First-principles data

Zr<sub>2</sub>NbGe<sub>6</sub> in C222
functional: PET-OMat-S (machine-learned potential)
Voigt–Reuss–Hill shear modulus: 79.08 GPa
Young's modulus (Voigt–Reuss–Hill average): 194.1 GPa
Voigt-Reuss-Hill Poisson ratio ν<sub>VRH</sub>: 0.227
longitudinal sound speed in the polycrystalline material: 5.501 km s⁻¹
v<sub>t</sub> (polycrystal): 3.268 km s⁻¹
Debye temperature derived from elastic moduli: 413.2 K

ordered Sn<sub>0.25</sub>Si<sub>0.75</sub> in P-4m2
functional: AM05
Voigt–Reuss–Hill shear modulus: 46.92 GPa
Young's modulus (Voigt–Reuss–Hill average): 116.1 GPa
C11: 142.9 GPa
C12: 27.65 GPa
C13: 50.01 GPa

NbVN<sub>2</sub> in Cm
functional: MACE-MPA-0 (machine-learned potential)
Voigt–Reuss–Hill shear modulus: 125.8 GPa
Young's modulus (Voigt–Reuss–Hill average): 333.1 GPa
highest phonon frequency at q = 0 for the cell used in the calculation: 584.4 cm⁻¹
ΔE relative to the Pmm2 configuration: -5.079 meV per atom

TiSi<sub>5</sub>N<sub>8</sub> in I-4
functional: DFT-LDA
Voigt–Reuss–Hill shear modulus: 100.4 GPa
Young's modulus (Voigt–Reuss–Hill average): 265.5 GPa
C11: 321.8 GPa
C12: 245.3 GPa
C13: 200.5 GPa

FeNiO2 in P4/mmm
functional: MACE-MPA-0 (machine-learned potential)
Voigt–Reuss–Hill shear modulus: 69.64 GPa
Young's modulus (Voigt–Reuss–Hill average): 186.9 GPa
C11: 291.4 GPa
C12: 140.3 GPa
C13: 159.5 GPa
C33: 275.7 GPa

Na3PS2Se2 in Fmm2
functional: PET-OMAD-S (machine-learned potential)
Voigt–Reuss–Hill shear modulus: 11.32 GPa
Young's modulus (Voigt–Reuss–Hill average): 29.08 GPa

Co<sub>2</sub>Pt<sub>2</sub>PdNi in C2/m
functional: EAM (force field)
Voigt–Reuss–Hill shear modulus: 62.48 GPa
Young's modulus (Voigt–Reuss–Hill average): 171.2 GPa

cubic perovskite lead zirconate
functional: r2SCAN meta-GGA
Voigt–Reuss–Hill shear modulus: 85.79 GPa
Young's modulus (Voigt–Reuss–Hill average): 220.7 GPa
C11: 331.5 GPa
C12: 92.24 GPa
C44: 68.50 GPa
expt.: C11 = 212.3 GPa (cubic perovskite, single crystal, paraelectric phase, about 151 K above the antiferroelectric transition, Brillouin light scattering), C44 = 62.6 GPa (cubic perovskite, single crystal, paraelectric phase, close to the antiferroelectric transition temperature, Brillouin light scattering)